- hydroxylated monoclinic HfO₂(001) surface (7.6 bridging OH/nm²), Cl atom (in AlCl2; bonded to Al) of the adsorbed product of the step O-H* + AlCl3 → O-AlCl2* + HCl, coverage 0.95 per nm²: r2SCAN ΔSCF on r2SCAN+rVV10 geometries (remark: its lab check passed, but had no case like this; the product may have lower forms) Cl 2p3/2 binding energy (referenced to the vacuum level of the adsorbate-free surface, calibrated to one measured line) 203.53 eV